Simulation summary

Within HSE06 on r²SCAN geometries, the Ia-3 phase of In$_2$O$_3$ with manganese incorporated at 3.12% of its indium sites (9.5×10²⁰ dopants per cm³) (periodic array of neutral dopants, site beside 6 O, at the undoped r2SCAN lattice, site symmetry 2, no spin-orbit coupling) (remark: not checked against measurements; another form is close in energy, and other methods may prefer it) is found to have a calculated mean energy of the majority-spin Mn d level in the gap (above the valence band edge) of 0.58 eV, a calculated bottom of the majority-spin Mn d level in the gap (above the valence band edge) of 0.57 eV, a calculated top of the majority-spin Mn d level in the gap (above the valence band edge) of 0.59 eV, a filling of the majority-spin Mn d level in the gap of 100 % and a share on Mn of the majority-spin Mn d level in the gap of 33 %.